formula & symmetry & functional & remark & result \\
\hline
tetragonal Mn$_{2}$Au(001)/orthorhombic Ca$_{2}$Si(100) interface & - & r2SCAN+rVV10 & - & shortest nearest-neighbour distance across the interface 2.69 angstrom; interfacial dipole 2.43 eV \\
Fm-3m Ag(111) on P-3m1 Pd3P2S8(0001) & - & r2SCAN+rVV10 & - & shortest nearest-neighbour distance across the interface 2.52 angstrom; interfacial dipole -0.489 eV \\
monolayer ZrSSe stacked on monolayer MoSSe & - & r2SCAN+rVV10 with HSE06 band edges & this method failed a lab check: barrier for holes & ΔE$_{v}$ (MoSSe relative to ZrSSe) 0.692 eV \\
cubic antiperovskite K$_{3}$OI(100) covered by fcc Cu(100), coincidence cell 2 & - & r2SCAN+rVV10 with HSE06 band edges & this method failed a lab check: a barrier's change between two metals on one substrate & n-type Schottky barrier height 0.208 eV; p-type Schottky barrier height 2.15 eV \\
hexagonal Na$_{3}$As(0001)/rhombohedral GeTe(11$\bar{2}$0) interface & - & r2SCAN+rVV10 & - & work of separation 0.914 J m⁻²; shortest nearest-neighbour distance across the interface 2.35 angstrom; interfacial dipole -2.24 eV \\
hexagonal YSi$_{2}$(10$\bar{1}$0)/t-ZrO$_{2}$(001) interface & - & r2SCAN+rVV10 & this method failed a lab check: work of separation & work of separation 1.05 J m⁻² \\
rhombohedral RhF$_{3}$(11$\bar{2}$0) with a high-temperature BaSiO$_{3}$(001) overlayer & - & r2SCAN+rVV10 with HSE06 band edges & - & ΔE$_{v}$ (BaSiO$_{3}$ relative to RhF$_{3}$) -0.404 eV; ΔE$_{c}$ (BaSiO$_{3}$ relative to RhF$_{3}$) 2.85 eV \\
cubic SnTe(110)/cubic GaAs(110) interface & - & r2SCAN+rVV10 & - & work of separation 0.418 J m⁻²; shortest nearest-neighbour distance across the interface 2.63 angstrom; interfacial dipole -0.416 eV \\
cubic InP(100) with an orthorhombic CaNb$_{2}$O$_{4}$(100) overlayer & - & r2SCAN+rVV10 with HSE06 band edges & - & ΔE$_{v}$ (CaNb$_{2}$O$_{4}$ relative to InP) 0.749 eV; ΔE$_{c}$ (CaNb$_{2}$O$_{4}$ relative to InP) 1.46 eV \\
Zr$_{3}$SiC & Cmcm & r²SCAN & - & compression modulus 156 GPa \\
junction between Al$_{0.5625}$In$_{0.4375}$As and InAs, (001) orientation, at the in-plane lattice constant of InP & - & HSE06+SOC & - & ΔE$_{c}$ (InAs relative to Al0.5625In0.4375As) -0.781 eV; ΔE$_{v}$ (Al0.5625In0.4375As relative to InAs) -0.429 eV; computed energy gap of Al0.5625In0.4375As 1.53 eV; computed energy gap of InAs 0.319 eV \\
cubic TiN(100)/orthorhombic RuAs$_{2}$(010) interface, coincidence cell 3 & - & r2SCAN+rVV10 & this method failed a lab check: work of separation & work of separation 1.25 J m⁻² \\
tetragonal MoSi$_{2}$(101)/trigonal BaZnO$_{2}$(10$\bar{1}$0) interface & - & r2SCAN+rVV10 & - & shortest nearest-neighbour distance across the interface 1.65 angstrom; interfacial dipole 2.03 eV \\
rhombohedral NaYS$_{2}$(0001) covered by orthorhombic V$_{3}$B$_{4}$(001) & - & r2SCAN+rVV10 with HSE06 band edges & this method failed a lab check: a barrier's change between two metals on one substrate & n-type Schottky barrier height 0.572 eV; p-type Schottky barrier height 2.61 eV \\
cubic SiGe(110)/hexagonal AlN(11$\bar{2}$0) interface & - & r2SCAN+rVV10 & - & work of separation 1.95 J m⁻²; shortest nearest-neighbour distance across the interface 1.79 angstrom; interfacial dipole 1.42 eV \\
cubic LaB$_{6}$(111)/tetragonal AlInAs$_{2}$(100) [zincblende (110)] interface & - & r2SCAN+rVV10 & - & shortest nearest-neighbour distance across the interface 2.11 angstrom; interfacial dipole -0.870 eV \\
Hf$_{3}$Cr/HfSiO$_{4}$ & - & r²SCAN & a learned potential made the glass & separated-electrode WF 3.46 eV; work per unit area to separate the interface without relaxation 2.56 J m⁻² \\
cubic TbHg(110)/hexagonal AuSn(0001) interface & - & r2SCAN+rVV10 & - & shortest nearest-neighbour distance across the interface 2.72 angstrom \\
hexagonal TiB$_{2}$(10$\bar{1}$2)/orthorhombic Na$_{2}$PtO$_{2}$(010) interface, coincidence cell 3 & - & r2SCAN+rVV10 & this method failed a lab check: work of separation & work of separation 2.01 J m⁻² \\
cubic MgS(100)/t-ZrO$_{2}$(001) interface & - & r2SCAN+rVV10 & - & work of separation 1.65 J m⁻²; shortest nearest-neighbour distance across the interface 1.98 angstrom; interfacial dipole -0.782 eV \\
3C-Ag(111)/SiO$_{2}$(001) [P4$_{3}$2$_{1}$2] interface, coincidence cell 2 & - & r2SCAN+rVV10 & - & shortest nearest-neighbour distance across the interface 2.22 angstrom \\
Ti$_{2}$Si & I4/mcm & r²SCAN & - & shear elastic modulus 109 GPa; modulus of elasticity 264 GPa \\
monolayer ZrS$_{2}$ stacked on monolayer HfS$_{2}$ & - & r2SCAN+rVV10 & - & binding energy E$_{b}$ 13.7 meV/Å²; vdW gap width 3.30 angstrom; interfacial dipole 0.0243 eV \\
monolayer arsenene on Tl(10-10) & - & r2SCAN+rVV10 with HSE06 band edges & this method failed a lab check: a barrier's change between two contacts, against spectra & n-type Schottky barrier height 0.499 eV; p-type Schottky barrier height 1.61 eV \\
tetragonal Ni$_{3}$P(110)/tetragonal Hf$_{2}$Si(001) interface & - & r2SCAN+rVV10 & - & work of separation 4.10 J m⁻²; shortest nearest-neighbour distance across the interface 2.44 angstrom; contact potential across the interface 0.551 eV \\
La$_{5}$Ga$_{2}$Bi & I4/mcm & r²SCAN & - & energy liberated by reaction with solid Al 0.80 eV per Al atom; first-step mass gain due to Al uptake 5.2 % \\
rhombohedral Bi$_{2}$Te$_{3}$(0001) with a trigonal Ho$_{2}$O$_{2}$Se(01$\bar{1}$1) overlayer, coincidence cell 2 & - & r2SCAN+rVV10 with HSE06 band edges & 4f levels left out & ΔE$_{v}$ (Ho$_{2}$O$_{2}$Se relative to Bi$_{2}$Te$_{3}$) 0.213 eV; ΔE$_{c}$ (Ho$_{2}$O$_{2}$Se relative to Bi$_{2}$Te$_{3}$) 2.91 eV \\
trigonal CaMg$_{2}$N$_{2}$(0001)/cubic Ge(111) interface, coincidence cell 2 & - & r2SCAN+rVV10 & - & work of separation 1.13 J m⁻²; shortest nearest-neighbour distance across the interface 1.88 angstrom; interfacial dipole -1.96 eV \\
cubic GeTe(100) with a trigonal La$_{2}$O$_{2}$S(0001) overlayer, coincidence cell 2 & - & r2SCAN+rVV10 with HSE06 band edges & - & ΔE$_{v}$ (La$_{2}$O$_{2}$S relative to GeTe) -2.38 eV; ΔE$_{c}$ (La$_{2}$O$_{2}$S relative to GeTe) 1.42 eV \\
MoZnAl2 & I4/mmm & r²SCAN & - & compression modulus 154 GPa \\
orthorhombic MoGe$_{2}$(001)/tetragonal WSi$_{2}$(101) interface & - & r2SCAN+rVV10 & - & work of separation 3.20 J m⁻²; shortest nearest-neighbour distance across the interface 2.35 angstrom; contact potential across the interface -0.921 eV \\
tetragonal Ga$_{2}$AsP(112) [zincblende (110)]/orthorhombic MgGeN$_{2}$(010) interface & - & r2SCAN+rVV10 & - & work of separation 1.35 J m⁻²; shortest nearest-neighbour distance across the interface 1.73 angstrom; interfacial dipole 0.638 eV \\